First-principles data

Calculations on a surface Mg atom (bonded to 5 O, and to Cl of the adsorbate; 0.1 Å above the adsorbate-free surface's top heavy atom; one of 4 alike) beside intact adsorbed TiCl4 on clean MgO(100) slab (adsorbate coverage of 0.71 per nm²) with HSE06 ΔSCF on r²SCAN+rVV10 geometries (remark: its lab check passed, but had no case like this; a bond of the surface opens) yield a Mg 2p3/2 BE shift from the substrate signal of 0.93 eV.